AlN (aluminum nitride), carbon-sulfur pair (C<sub>N</sub>–S<sub>N</sub>), charge +1, spin 1/2, about Cs symmetry, nucleus: Al with 4 N at 1.88 to 1.90 Å, 4.76 Å from the atom with the most spin, mean of 2 alike / r²SCAN on HSE06 geometries (remark: the isotropic part lacks core polarization) / ²⁷Al isotropic hyperfine coupling constant: 4.42 MHz / b(²⁷Al) = (A<sub>∥</sub> − A<sub>iso</sub>)/2: 1.10 MHz